According to ωB97M-V//ωB97X-D3(BJ), the gas-phase dissociative electron attachment e⁻ + CoOI2 → CoI2 + O⁻ (remark: not checked against measurements; unsure, as CCSD(T) disagrees; a ground state's spin is unsure) has a thermodynamic threshold (T = 0 K) of 0.15 eV. According to scalar-relativistic Hartree-Fock, a pair of neutral As and Nb atoms in vacuum (lowest electronic state found, head-on collision, vs. center-of-mass energy) (remark: not checked against measurements) has an internuclear separation at closest approach for E = 1000 eV of 0.620 Å and an internuclear separation at closest approach for E = 3000 eV of 0.4435 Å. At the r²SCAN level, Au_C in 3C-SiC shows a distance between Au and its nearest neighbor Si in the +2 charge state of 2.27 Å, an Au dopant offset from the lattice site at q = +2 of 0.13 Å, a distance between Au and its nearest neighbor Si in the +1 charge state of 2.28 Å and an Au dopant offset from the lattice site at q = +1 of 0.27 Å. According to r²SCAN, an O atom (bonded to 1 In and 2 Ga; to 1 In, 2 Ga and 1 Zn without the defect; 3.32 Å from the defect) at an O vacancy (charge 0; the missing O was bonded to 1 In, 1 Ga and 2 Zn; nearest metals Zn at 1.8 Å, Ga at 1.9 Å, In at 2.0 Å, Zn at 2.5 Å and Zn at 3.7 Å) in non-crystalline InGaZnO4 formed by cooling at 270 kelvin per picosecond (remark: such values missed their lab check; a learned potential made the glass) has a ¹⁷O quadrupolar coupling constant C_Q of 3.17 MHz and a quadrupole asymmetry parameter η of 0.43. At the rev-vdW-DF2 level, CH3C(O)2CHC(CH3)O(a) → CH3C(O)2CHC(CH2)O(a) + H(a) on the Mo(110) facet (remark: this method missed its lab check) shows an energy barrier for the surface reaction from the adsorbed initial state of 0.45 eV. At the rev-vdW-DF2//r2SCAN+rVV10 level, WF6 adsorbed on a free sheet of graphene (coverage 0.77 per nm², intact) (remark: not checked against measurements) shows a ΔE_ads (negative means binding) of -0.31 eV. According to r2SCAN-D4//ωB97X-D3(BJ), the gas-phase dissociative ionization e⁻ + Mo(C2H4) → Mo + C2H4⁺ + 2 e⁻ (remark: not checked against measurements) has a thermodynamic threshold (T = 0 K) of 11.05 eV. According to ωB97M-V//ωB97X-D3(BJ), the gas-phase dissociative ionization e⁻ + Ru(EtCp)Me(CO) → Ru(EtCp)(CO)⁺ + CH3 + 2 e⁻ (remark: not checked against measurements) has a thermodynamic threshold (T = 0 K) of 8.73 eV. At the B3LYP-D4/C-PCM level, the first transition state in the aqueous cleavage of the Si-Si bond of SiH2(OH)-Si(SiH3)3 (a cluster model of silicon) by HF2⁻ (3 further explicit waters, etchant at 1 mol/L, associative path; at this point: Si-F forms and 2 H transfers) shows a length of the Si–Si bond to the leaving group of 2.353 Å, an unsigned wavenumber of the imaginary mode of 70 1/cm, a silicon–fluorine separation along the forming bond of 2.200 Å and an angle θ between the incipient bond and the bond to the leaving group (LG) of 80 °. According to r2SCAN + Boltzmann transport with a constant mean free path, Ti3AlN [Pm-3m] (r2SCAN structure) (remark: this method missed its lab check; the lattice has imaginary phonons at 295 K in one or more functionals) has an apparent charge-carrier density from the modulus of the mean Hall constant at 295 K of 1.50 ×10²² cm⁻³ and a μH/λ at 295 K (mean free path λ in nm) of 2.01 cm² V⁻¹ s⁻¹. According to PBEsol + dilute-defect thermodynamics, Al3Ta [I4/mmm, no. 139] (tetragonal D0_22, Al excess of 0.2 at.%) (remark: the same calculation in r2SCAN missed its lab check on diffusion in compounds) has a total effective activation energy (vacancy formation plus migration) for diffusion perpendicular to the c axis by Al vacancies at 300 °C of 3.06 eV, an effective activation energy for diffusion in the basal plane via the Al antisite-vacancy pair at 300 °C (formation + migration) of 4.85 eV, an effective activation energy for diffusion in the basal plane via the Ta antisite-vacancy pair at 300 °C (formation + migration) of 6.18 eV, a basal-plane apparent activation energy for diffusion by the Al interstitial mechanism at 300 °C, formation plus migration of 4.75 eV and a basal-plane apparent activation energy for diffusion by the Ta interstitial mechanism at 300 °C, formation plus migration of 8.77 eV. According to transition-state theory on ωB97M-V//r2SCAN+rVV10, the reaction N-H* + Mo(MeCp)(CO)2(NO) → N-Mo(CO)2(NO)* + MeCpH (Mo(MeCp)(CO)2(NO) = dicarbonyl(methylcyclopentadienyl)(nitrosyl)molybdenum) at a full inhibitor layer of acetic acid (bound by AcOH + NH2* → C2H3O2* + NH3; 4.3 per nm²) on amorphous Si3N4 with 4.3 NH2 and 4.3 NH per nm² (1.16 nm² cell, gas at 10 Pa) (remark: not checked against measurements; its edge-sharing tetrahedra may be unusually reactive; one patch of a glass that a learned potential made; the slab has a lower form; with estimated vibrations) has a log10 of the first-order rate constant for reaction of the adsorbed species, in s⁻¹, at 250 °C of -15.7. At the optB88-vdW//rev-vdW-DF2 level, the cleavage of adsorbed SiN(C(CH3)(NCH3))(CH3) into surface-bound N,N'-dimethylacetamidinate and Si* on the (111) face of rhodium (Me-amd: N,N'-dimethylacetamidinate) (remark: the same calculation in rev-vdW-DF2 missed its lab check) shows an energy barrier for the surface reaction from the adsorbed initial state of 0.30 eV. According to optB88-vdW//rev-vdW-DF2, C2H6 adsorbed on Al/Sc-terminated Al3Sc(111) (remark: the same calculation in rev-vdW-DF2 missed its lab check) has a binding energy to the surface (negative if bound) of -0.33 eV and a ΔE_form (ref. CH4(g) and H2(g)) of 0.38 eV. At the r2SCAN+rVV10 level, HfCl4 adsorbed on a full inhibitor layer of 1,3-diisopropylimidazol-2-ylidene (bound by IiPr + H* → C9H17N2*; 0.7 per nm²) on a-SiO2 (4.1 OH/nm²) (1.45 nm² periodic slab model) (remark: not checked against measurements; includes a rearrangement of the surface; one patch of a glass that a learned potential made; the slab has a lower form) shows a molecular ΔE_ads (negative for binding) of -2.53 eV. At the r2SCAN+rVV10 with spin–orbit coupling level, Cu_Mo point defect in suspended monolayer 2H-MoSe2 (remark: such values missed their lab check) shows a trap level Et − Ev (+/0) of -0.05 eV, a trap depth Ec − Et (+/0) of 1.51 eV, a charge-state transition energy E(+1/0) on the absolute vacuum scale of -5.53 eV, a trap level Et − Ev (0/−) of 0.93 eV, a trap depth Ec − Et (0/−) of 0.53 eV and a charge-state transition energy E(0/-1) on the absolute vacuum scale of -4.55 eV.